Calculated properties

We ran PBEsol on Sb substituting for Sn in trigonal Al3Ca3Sn2Zn in #157 (1 in every 12 substituted) and found that its ΔE_sub is -0.41 eV.
We ran PBEsol on Sn substituting for Sb (site 3 of 3) in orthorhombic ordered In0.6Ga0.4Sb in #22 (1 in every 15 substituted) and found that its calculated occupied-unoccupied gap is 0.000 eV.
When Bi substituting for Sn in La3Ir2PtSn3 in P31m (1 in 9) is calculated with HSE06, the average DOS within approximately ±0.4 eV of the Fermi level is 0.325 states/eV per atom.
When Ni substituting for Al in orthorhombic AlPd2Pt in #69 (1 in every 8 substituted) is calculated with PBEsol, the average DOS within approximately ±0.4 eV of the Fermi level is 0.772 states/eV per atom, the spin polarization P close to the Fermi level is -9.92 %, the total spin moment ms of the cell is 1.477 μB and the highest spin magnetic moment among all atomic sites is 0.833 μB.